DFT results

r2SCAN+D4 gives AlGeTe (R-3m) a mass per unit volume of 4.44 g/cm3 and an energy relative to competing phases of -35 meV atom⁻¹.
DFT (r2SCAN) gives cubic LiPt2Al (Fm-3m) a mass per unit volume of 13.27 g/cm3, an energy relative to competing phases of 18 meV atom⁻¹, a cohesive energy of 5.13 eV per atom and a DOS at EF of 0.48 per eV per atom.
DFT (PBEsol) predicts that hexagonal Sc2AsS (P63/mmc) has a mass per unit volume of 4.37 g/cm3, an energy relative to competing phases of 40 meV atom⁻¹ and a DOS at EF of 0.45 per eV per atom.
r2SCAN+rVV10 gives cubic BSb (F-43m) a mass per unit volume of 6.14 g/cm3 and a cohesive energy of 4.25 eV per atom.
DFT (r2SCAN) predicts that rhombohedral Y2Ni17 (R-3m) has a mass per unit volume of 8.39 g/cm3, an energy relative to competing phases of 15 meV atom⁻¹, a cohesive energy of 4.75 eV per atom and a DOS at EF of 1.02 per eV per atom. When Y2Ni17 (P63/mmc) is measured, the density is 8.126 g/cm³ (from lattice constants).
r2SCAN+U predicts that RbNiVO4 (R-3) has a mass per unit volume of 3.93 g/cm3 and an energy relative to competing phases of -9 meV atom⁻¹.
DFT (r2SCAN) predicts that orthorhombic Li5BiMgSn5O16 (C2221) has a mass per unit volume of 5.56 g/cm3, an energy relative to competing phases of 11 meV atom⁻¹ and a cohesive energy of 4.56 eV per atom.
DFT (r2SCAN) predicts that orthorhombic TlNbO4 (P21212) has a mass per unit volume of 7.72 g/cm3, an energy relative to competing phases of 78 meV atom⁻¹ and a cohesive energy of 5.27 eV per atom.